Computed values

Calculations on IrRh3Al12 in Imm2 with CHGNet 0.3.0 (machine-learned potential) yield a volume of 15.5 Å³/atom.

Calculations on Mn3Co4Pt3 in P3m1 with PBEsol (remark: doubtful: the run may have ended in a false, metastable or unconverged electronic or spin state) yield a volume of 12.0 Å³/atom.